{"compound": "thermal ALD of Rh on Rh(100) from [RhCl(PF3)2]2, then HCOOH", "system": "doses: 10 Pa for 2 s then 100 Pa for 10 s, with 5 s purges", "method": "a mean-field microkinetic model on optB88-vdW//rev-vdW-DF2 (worse than guessing on published processes)", "remark": "this model missed its lab check; self-limited growth", "net areal density of Rh atoms added per cycle at 100 °C [atoms/nm²]": 0.20, "net areal density of Rh atoms added per cycle at 200 °C [atoms/nm²]": 6.9}